First-principles data

RhNaS2 (space group P-3m1, trigonal), +1% uniaxial strain along [11-20] by GGA-PBEsol => minimum optical phonon frequency ω_min at the Γ point (imaginary modes negative) 122.5 cm-1
Al5N2PSbAs (space group Cm, monoclinic) by HSE => heat of formation -0.56 eV/atom
AuCs2Br (space group R-3m, rhombohedral) by r²SCAN => minimum optical phonon frequency ω_min at the Γ point (imaginary modes negative) 43.71 cm-1
SnInSb (space group P3m1, trigonal) by GGA-PBEsol => Debye characteristic temperature from elastic data 200.2 K
AlGa2InSb4 (space group P3m1, trigonal) by HSE => theoretical energy gap 0.59 eV
AgHTe (space group P21/m, monoclinic), on the lattice of NaHTe by HSE => theoretical energy gap 1.41 eV
manganese ditelluride (space group P-3m1, trigonal) by PBEsol+DMFT => highest long-lived on-site d-electron moment in the paramagnetic (PM) phase 3.798 μ_B, maximum equal-time d-shell moment 3.964 μ_B
ScMgSe2 (space group R-3m, rhombohedral) by GGA-PBEsol => Debye characteristic temperature from elastic data 372.6 K
SiSn (space group P63mc), -2% biaxial strain in the (0001) plane by GGA-PBEsol (remark: without LO-TO splitting) => ω_max(Γ) 357 cm-1
TiAs2O6H2 (space group P-3) by r2SCAN+D3(BJ) => bulk elastic modulus 35 GPa
RbBaSb (space group F-43m) by GGA-PBEsol (remark: without LO-TO splitting) => ω_max(Γ) 97 cm-1
Hg2MoWO8 (space group C2) by CHGNet 0.3.0 (machine-learned potential) => transverse elastic wave velocity in the polycrystal 1.645 km/s, Debye characteristic temperature from elastic data 224.1 K